Compound  Space group  System  Method  Remark  Result
decomposition of surface-bound RuCl2(CO)3 to surface-bound RuCl(CO)3 and Cl on Ru(0001) with 3.9 coadsorbed CH3 per nm²  -  A = 1.02 nm²  r2SCAN+rVV10//rev-vdW-DF2  the same calculation in rev-vdW-DF2 missed its lab check on clean surfaces' barriers  E_TS relative to the gas-phase reactant -4.74 eV; transition-state destabilization relative to the clean surface, both energies referenced to the gas (positive = less stable) 0.61 eV
(Nb, N) co-substituted perovskite SrZrO3 (1 Nb on Zr sites and 1 N on O sites per 8 formula units)  -  energetically preferred among sampled configurations, mechanically free, P1 structure  r2SCAN+rVV10  not checked against measurements  maximum deviation of oxygen from its ideal crystallographic position 0.49 angstrom; maximum deviation of nitrogen from its ideal crystallographic position 0.35 angstrom
Ir(hfac)(CO)2 adsorbed on Ir(111) precovered with 6.2 CH3 per nm²  -  1.61 nm² cell, hfac: hexafluoroacetylacetonate  rev-vdW-DF2  -  nearest-neighbour distance from adsorbate Ir to surface Ir 2.67 angstrom; shortest adsorbate-to-substrate C–Ir bond distance 1.94 angstrom; iridium–carbon bond length in the adsorbate 2.04 angstrom; r_max(C–O), adsorbate-internal bonds 1.28 angstrom; iridium–oxygen bond length in the adsorbate 2.08 angstrom; longest carbon-carbon bond length in the adsorbate 1.54 angstrom
a-GaZnO (Ga:Zn = 1:5)  -  O atom (bonded to 4 Zn; 3.41 Å from the defect) at an O vacancy holding one H (charge +1; as H on metal; the missing O was bonded to 1 Ga and 3 Zn; nearest metals Zn at 1.7 Å, Zn at 2.1 Å, Zn at 2.2 Å, Ga at 3.0 Å and Zn at 3.4 Å)  r2SCAN  such values missed their lab check; a learned potential made the glass  C_Q(¹⁷O) -1.58 MHz; electric field gradient asymmetry parameter 0.28
MoO2Cl2 adsorbed on NH-precovered Mo(321) with 12.6 NH per nm²  -  A = 1.11 nm²  r2SCAN+rVV10//rev-vdW-DF2  the same calculation in rev-vdW-DF2 missed its lab check on clean surfaces; a bond is so stretched that an adsorbate may be little more than its pieces; it may split as it lands  adsorption energy E_ads (negative = bound) -3.94 eV
gas-phase formation of WO2F2 and HCl from WO2ClF and HF by protonolysis  -  -  transition-state theory with Eckart tunneling on r2SCAN-D4//ωB97X-D3(BJ)  the same calculation in ωB97M-V missed its lab check on rates  common logarithm of the high-pressure limiting rate coefficient in cm³ molecule⁻¹ s⁻¹ at 100 °C -15.8; common logarithm of the high-pressure limiting rate coefficient in cm³ molecule⁻¹ s⁻¹ at 200 °C -15.4; common logarithm of the high-pressure limiting rate coefficient in cm³ molecule⁻¹ s⁻¹ at 300 °C -15.1; common logarithm of the high-pressure limiting rate coefficient in cm³ molecule⁻¹ s⁻¹ at 400 °C -14.8
reaction Hf(HN(CH3)2)(N(CH3)2)2Cp(NH)* → Hf(N(CH3)2)2Cp(NH)* + HN(CH3)2* on Hf/N-terminated HfN(100)  -  -  RPBE//rev-vdW-DF2  the barrier may be far too high, as the path may not begin at the reactant's lowest pose; no saddle, as the path falls straight to the products  barrier along the proposed path, relative to the adsorbed reactant 0.84 eV
clean, 2×1-reconstructed (001) face of germanium  -  band of the rock of PH2 bonded to Ge (one mode per cell) at the reacting site after the step PH3(g) → PH2* + H* (at the two atoms of one dimer (bare Ge and bare Ge)), simulation cell of 2.6 nm²  r2SCAN+rVV10  the product may have lower forms  harmonic wavenumber 675 cm⁻¹; ν̃_harm with H replaced by ²H 485 cm⁻¹
added nitrogen atom in amorphous Ta4N  -  one supercell, lowest-energy site, neighbors Ta 2.08, Ta 2.10, Ta 2.22, Ta 2.31, Ta 2.39, Ta 2.39 Å, no zero-point energy  r2SCAN  not checked against measurements; a learned potential made the glass  solution energy E_s per dissolved atom at the energetically preferred site, from N2 gas -2.78 eV
α-aluminium oxide  #167  N at the O position (N_O), M_tot = 1 μ_B at q = +2, M_tot = 0 μ_B at q = +1  DD-r2SCAN + one-dimensional multiphonon theory with HSE06 coupling  the spin is unsure; from an extrapolated curve; such values missed their lab check badly, and real capture can be far faster  direct MPE hole capture cross section at 300 K (initial charge +1) 2.6e-18 cm²
α-cristobalite SiO2(101) with a surface chlorine density of 4.9 nm⁻²  -  etch step (*O)3SiCl + HCl(g) + H2O(g) → (*O)2SiCl2 + *OH + H2O(g) (HCl breaking the Si-O back bond, with H2O as the proton's relay), in-plane cell area of 1.63 nm²  HSE06-D3(BJ)//r2SCAN+rVV10 with a CCSD(T) cluster correction  r2SCAN+rVV10 missed its lab check on barriers  reaction barrier measured from the adsorbed initial state 1.70 eV; ΔE_TS vs. isolated reactants 1.16 eV; reverse barrier height measured from the adsorbed product state 0.13 eV
C_2O≡Si• center near the SiO2/3C-SiC(001) interface  -  0.8 Å into the 3C-SiC from interface 2  HSE06  one site in one model  total spin magnetic moment (q = 0) 1 μB; d(Si–O), shortest bond of the Si atom, q = 0 1.655 angstrom; IAO charge of the Si atom, charge state 0 1.01 e; largest atomic Hirshfeld spin population, on Si, charge state 0 0.54 μB
h-boron nitride  #194  complex of a N-on-B antisite and Al at the B position (N_B–Al_B), at the measured lattice, charge -1, spin 1/2, about C1 symmetry, nucleus: N with 3 B at 1.44 to 1.50 Å, 1.5 Å from the atom with the most spin  r2SCAN on HSE06 geometries  this charge is never the stable one; a lower, rearranged state exists  ¹⁴N nuclear quadrupole coupling constant 0.81 MHz; atomic spin population (Voronoi partitioning) 0.081 electrons
outward diffusion of H at the Si-terminated Mo3Si(110) surface  -  1.5 H atoms/nm², from its most stable site 2.15 to 4.3 Å deep to that up to 2.15 Å deep  r2SCAN+rVV10 on rescaled rev-vdW-DF2 geometries  not checked against measurements; not the effective barrier, as the route passes a lower minimum that would trap the atom  saddle-point energy relative to the initial site, ZPE not included 0.41 eV
restructured clean β-Si3N4(0001) after a surface chlorine uptake of 9.3 atoms nm⁻²  -  removal of one surface atom as SiCl4(g), cell area 1.50 nm²  HSE06//r2SCAN+rVV10  not checked against measurements; a rebuilt layer, which a real surface needn't reach; an upper bound  E_removal (easiest site found, any ligands from the surface) 0.75 eV
the gas-phase silylation SnCl2 + SiH2Cl2 → Sn(SiHCl2)Cl + HCl  -  -  ωB97M-V//ωB97X-D3(BJ)  not checked against measurements  Δ‡H at 298 K (singlet PES, referenced to separated reactants) 142.7 kJ mol⁻¹
hafnium zirconate  #7  complex of W at the Hf position and Al at the Hf position (W_Hf–Al_Hf), polar orthorhombic phase, Hf and Zr in alternate (001) planes, charge -2, spin 3/2, about C1 symmetry, nucleus: O with 1 Al at 1.87 Å and 2 Zr at 2.01 to 2.15 Å, 3.06 Å from the atom with the most spin  DD-PBE0 on HSE06 geometries  -  isotropic ¹⁷O hyperfine constant A_iso -4.85 MHz; anisotropic ¹⁷O hyperfine coupling constant b (A∥ = a + 2b) -1.32 MHz; e²qQ/h for ¹⁷O -1.22 MHz; atomic spin population (Voronoi partitioning) 0.037 electrons
amorphous SiO2 capped with amorphous HfO2  -  O atom (bonded to 1 Si at 1.62 Å and 1 Hf at 1.98 Å with an angle of 130°; 2.4 Å from the defect's centre; 1.5 Å into the amorphous SiO2 from the interface) at interstitial H (charge -1; 1.5 Å into the amorphous SiO2 from the interface) in a stack  PBEsol ΔSCF on HSE06 geometries  atoms' shifts narrowly missed their lab check; one small model of the interface; includes this model's interface dipole  O 1s chemical shift from the average binding energy in the bulk-like region of the amorphous HfO2 in the absence of the defect -0.31 eV; initial-state contribution to the O 1s core-level shift relative to the mean line position inside defect-free amorphous HfO2 -1.05 eV; ΔBE(O 1s), final-state component, w.r.t. avg. BE inside defect-free a-HfO2 0.74 eV
HF-mediated Ga–As bond scission in the GaAs model cluster Ga(OH)2(H2O)-AsH2 in water  -  no explicit water beyond the model, etchant concentration 1 mol·L⁻¹, initial binding of the new group at the metal  ωB97M-V/SMD//B3LYP-D4  this method missed its lab check; the metal has fewer neighbors than in many solids, so may react far more easily than its film; the metal may hold too few waters; ωB97M-V's barriers on metals are below measured ones  free energy of activation ΔG_act (25 °C, max. rise from reactants or any prior minimum) 88.3 kJ mol⁻¹; log10 of the pseudo-first-order Eyring rate constant per bond in s⁻¹ at 25 °C and 1 mol/L etchant -2.7
tetragonal SrTiO3  I4/mcm  Co on Ti's site, charge +1, spin 1, about C1 symmetry, nucleus: O with 1 Co at 1.75 Å, 1 Ti at 2.27 Å and 4 Sr at 2.66 to 2.83 Å, 1.75 Å from the atom with the most spin  PBEsol on HSE06 geometries  a lower, rearranged state exists; some of the distortion may be the host's own  isotropic ¹⁷O hyperfine constant A_iso -6.90 MHz; anisotropic ¹⁷O hyperfine coupling constant b (A∥ = a + 2b) 14.3 MHz; e²qQ/h for ¹⁷O -3.83 MHz; atomic spin population (Voronoi partitioning) 0.357 electrons
amorphous GeO2  -  reaction Ge-O + CH3OH → Ge-OCH3 + H-O of one molecule with one Ge-O bond, at one 1.76 Å bond picked as typical, with the attacked Ge bonded to 4 O, and the leaving O to 2 Ge at an angle of 126° to the bond  r2SCAN+rVV10  not checked against measurements; a learned potential made the glass  pre-reactive complex energy relative to the separated reactants (free molecule and empty glass) -0.74 eV
interstitial H near the Si2N2O/Si(001) interface  -  d = 8.4 Å into Si from interface 1, 2-fold Si coordination for q = +1, 1-fold for q = -1  HSE06  one site in one model; a metastable level; this method missed its lab check; includes rebonding  vertical charge transition level above the Si VBM (charge -1 → 0) 0.39 eV; Franck-Condon relaxation energy in charge state 0 after the vertical transition from -1 0.31 eV; mass-weighted structural difference between the equilibrium geometries in charge states 0 and -1 5.0 amu^½ Å
initially bare Si-Co-Si-trilayer-terminated CoSi2(111) after adsorption of 8.2 O per nm²  -  reaction H2O(g) → O(surface) + H2(g), cell area 1.10 nm²  rev-vdW-DF2//r2SCAN+rVV10  not checked against measurements; a rebuilt layer, which a real surface needn't reach  mean energy of reaction for building up this coverage from zero -1.23 eV
cubic purple gold  #225  Hf solute, rich limits from the elemental reference phases or the onset of spontaneous vacancy formation, neglecting secondary compound phases  optB86b-vdW on r2SCAN geometries  the same calculation in r2SCAN missed its lab check  equilibrium E_a for Al-vacancy-assisted diffusion from the ground-state site, Au-rich 1.90 eV; Q (V_Al mechanism, equilibrium, Al-rich, from the most stable site) 2.56 eV